Simulation summary

According to PBE, the (010) surface of Ga3AsSb2 in Imm2 (12.9 Å film) has a VBM depth below vacuum of 4.58 eV.

According to PBEsol, the (100) surface of monoclinic InGaO3 in C2/m (6.3 Å film) has a CBM depth below vacuum of 4.82 eV.

At the HSE06@PBE level, a 2D sheet of BiS3Sb in #160 (thickness 1 layer) (remark: doubtful) shows a CBM depth below vacuum of 4.96 eV.

According to PBEsol, α-calcium difluoride has a cell length a of 5.427 Å. Experimentally, it has a = 5.463 Å.

At the PBEsol level, zinc at the aluminum position in Heusler AlNbRu2 (on 1 of 8 sublattice sites) shows an energy of substitution of 1.37 eV.

According to PBE, neutral hydrogen at an interstitial site in CHf5N4 in #166 (30 atoms per supercell, pure elements as reference) (remark: doubtful: it includes the strain energy of another functional's geometry) has a formation energy E_f of 1.61 eV.

According to PBE+D3(BJ), Cl3Li2Mo6P3 in #6 has an average layer spacing d_avg of 6.919 Å.

At the PBE level, CeRuPO in P4/nmm shows a V/N of 16.2 Å³/atom.

At the PBE level, Ti4CrFe2Ni in R3m shows a formation energy of -0.29 eV per atom.

At the HSE06@PBE level, a 2D sheet of MoS6W2 in #8 (thickness 1 layer) shows a theoretical energy band gap of 2.21 eV.

According to PBE, Al2AsIn3Sb4 in #8 has a cell length a of 14.96 Å, a lattice parameter b of 4.506 Å and a c of 11.04 Å.

According to PBE+D3(BJ), the wurtzite magnesium telluride (11-20) surface in #186 (film thickness 20.5 Å) (remark: doubtful: it includes the strain energy of another functional's geometry) has a surface energy per unit area of 0.44 J/m^2.